Computed values

* interstitial H in amorphous In-Zn oxide (In:Zn = 2:1), 168-atom sample no. 5: HISS (remark: a learned potential made the glass; not checked against measurements) transition level below conduction band (+1/-1, between each charge's most stable site, counting only the hydride at -1) -0.75 eV, transition level below conduction band (+1/-1, between each charge's most stable site) -0.75 eV
* gas-phase reaction Hf(CH3O)3Cp + cyclo[OSiH2OSiH2OSiH2] → Hf(OSiH2OSiH2OSiH2(cyclo[CHCHCHCHCH]))(CH3O)3, second reactant: a molecular model of a siloxane ring of three Si; surface modeled: silica: r2SCAN-D4//ωB97X-D3(BJ) (remark: not checked against measurements; the new group bends back onto the metal, which a surface may not allow) reaction enthalpy at 298 K 25.8 kJ/mol